DFT results

When a missing Zr atom (VZr) in ordered Hf0.5Zr0.5O2 (space group Pc, #7) (polar orthorhombic phase, Hf and Zr in alternate (001) planes, charge -1, spin 1/2, about C1 symmetry, nucleus: Zr with 7 O at 2.09 to 2.32 Å, 2.98 Å from the atom with the most spin) is calculated with DD-PBE0 on HSE06 geometries (remark: the state is in doubt; the isotropic part is numerically unsure by about 3 MHz; the isotropic part lacks core polarization), the ⁹¹Zr isotropic hyperfine coupling constant is -18.7 MHz.
We ran PBEsol on HSE06 geometries on a zirconium–oxygen divacancy (VZr–VO) in monoclinic O2Zr (space group P2_1/c, #14) (charge -1, spin 1/2, on the O site with 3 Zr at a mean 2.09 Å, about C1 symmetry, nucleus: Zr with 7 O at 2.06 to 2.26 Å, 2.22 Å from the atom with the most spin) (remark: this charge is never the stable one; the isotropic part is numerically unsure by about 3 MHz; the isotropic part lacks core polarization) and found that its ⁹¹Zr isotropic hyperfine coupling constant is 10.1 MHz.